Calculated properties

the Si⁰–Si²⁺–O diffusion pathway for arsenic at the interface between (001) silicon and SiO$_{2}$ (model A, entry 32: Si–Si = 2.36 Å, Si–O–Si = 142°) subjected to -1.2% strain was studied in r2SCAN (VASP, relaxed, arrangements: 10), where its energy change in the hop equals 0.330 eV.
Within HSE06, the O-Si⁴⁺-O pathway for silicon migration around site 32 in glassy SiO$_{2}$ strained by +1.5% (model E, θ(Si-O-Si) = 120° and 133°) is found to have an energy change in the hop of 0.400 eV and a migration barrier of 2.02 eV.
phosphorus diffusing along Si³⁺–O–Si⁴⁺ bridge 19 (bond angle 143°) in SiO$_{2}$/Si(110) interface model A strained by +3.5% was studied in HSE06, where its energy change in the hop equals 0.09 eV and its migration barrier equals 0.13 eV.